Calculated properties

Task: estimate the r2SCAN result for the (110) surface of Y5RhAu4 (P4/mmm) (5.0 Å film).
Answer: work function 3.3 eV

Task: estimate the HSE06 result for a tetragonal Nb₂TaSi₂(100) slab (P4/mbm, #127) (t_film = 13.4 Å).
Answer: work function 4.3 eV

Q: What does PBEsol give for the (0001) surface of Au2AgZn4 (R-3m) (13.8 Å film) (remark: doubtful)?
A: The work function is 4.2 eV.

Task: estimate the r²SCAN+SOC result for a neutral W-on-Se antisite (site 3 of 6) in a sheet of PdZrWSe6 (27-atom cell).
Answer: work function 5.3 eV